tetragonal BaSrBiCl in P4/mmm | PET-OMat-S (machine-learned potential) | average volume per atom: 39.2 A^3/atom
CoAg2Cu2 in R3m, +1.5% biaxial strain in the (0001) plane, other dimensions held | EAM (force field) | elastic strain energy: 5.488 meV atom⁻¹ | average in-plane stress (tensile positive): 4.017 GPa
rhombohedral ordered ZnS0.6Se0.4 in R3m, +1.5% biaxial strain parallel to (10-10) | MACE-MPA-0 (machine-learned potential) | elastic strain energy: 3.448 meV atom⁻¹ | average in-plane stress (tensile positive): 1.685 GPa
FePd3 in P4/mmm, on the lattice of FeCo3 | r2SCAN | magnetization M: 0.94 μB per atom; vs lab value: unstrained FePd3 (Cu3Au type, Pm-3m): saturation moment per atom = 1 μB (approximate value)
Zr2Co2PSb in R3m | PBE | softest optical mode frequency at q = 0 (negative if unstable): 122.7 cm-1
orthorhombic Er6Co2Ga in Immm | PBE | average volume per atom: 23.4 A^3/atom
monoclinic ordered Ge0.5Si0.5O2 in C2, at 3 GPa | PBEsol | calculated band-gap energy: 4.36 eV
rhombohedral ScAlO3 (scandium aluminate) in R3, -1.5% biaxial strain parallel to (0001) | PBEsol | strain component in the direction normal to (0001): 1.190 %
rhombohedral KYS2 in R-3m, +1.5% uniaxial deformation along [11-20] | PBEsol (remark: doubtful) | electron band mass: 0.55 m_0
trigonal ordered MoS0.5SeTe0.5 in P3m1 | LDA (remark: doubtful: it includes the strain energy of another functional's geometry) | enthalpy of formation: -0.68 eV/atom
tetragonal KAlHf2O6 in P4/mmm, in the KScHf2O6 lattice | r2SCAN | avg. NN distance rNN: 2.157 angstrom | ⟨dNN⟩ (Al site, 12-fold coordination): 2.666 angstrom
AgCu2Al2 in R3m | SevenNet-l3i5 (machine-learned potential) | bulk elastic modulus: 114 GPa
monoclinic Si (silicon) in C2/m, +1.6% (001) biaxial strain, out-of-plane dimension fixed | PBEsol | avg. NN distance rNN: 2.357 angstrom | shortest Si–neighbor distance in the first coordination shell: 2.329 angstrom | first-shell Si bond distance (max.): 2.435 angstrom
GeSi15 in P3m1, +1.2% shear strain between [0001] and [11-20] | GFN1-xTB (tight binding) (remark: doubtful: the gap is so narrow that the bands may be inverted) | hole conductivity effective mass (directional harmonic mean): 0.377 m_0
wurtzite gallium nitride, +4.5% (0001) biaxial strain, out-of-plane dimension fixed | PBE | elastic strain energy: 56.93 meV atom⁻¹ | average in-plane stress (tensile positive): 15.62 GPa
ordered Sn0.75Ge0.25S2, sheet, uniaxial Δa/a0 = +2%, with a the shortest lattice vector | r2SCAN | electron band mass: 0.41 m_0